At the r2SCAN+rVV10 level, the reaction O-SnBr3* + H2O → O-SnBr2(OH)* + HBr (co-reactant's ligand exchange; following O-H* + SnBr4 → O-SnBr3* + HBr; the grafted Sn is bonded to one O of the surface) on α-cristobalite SiO2(101) with 4.9 single silanols per nm² (1.63 nm² cell) (remark: so low a frequency is only rough) shows a lower bound on the transition state's imaginary frequency of 36 cm-1. According to r2SCAN+rVV10, the etch step *Al + *NH + HF(g) + HF(g) → *Al-F + *NH-H + HF(g) (HF splitting its H-F bond over Al and NH, with a second HF as the proton's relay) on AlN(10-10), with one NH2 on each top Al and one H on each top N (0.93 nm² cell) (remark: other bonds change too; the saddle covers only a later part of the step; so low a frequency is only rough) has a lower bound on the transition state's imaginary frequency of 108 cm-1.